## α-cristobalite SiO2(101) surface with 4.9 single silanol groups per nm², band of the symmetric Si-C stretch of CH3 bonded to Si (mixed with the symmetric Si-O stretch of O bonded to two Si; one mode per cell) at the reacting site before the step O-SiMe3* + AlMe3 → O-AlMe2* + SiMe4 (earlier: SiMe3(NMe2) binds at O-H and loses NMe2 as HNMe2), cell area 1.6 nm²
rev-vdW-DF2 results
bond length averaged over the stretching bonds: 1.871 Å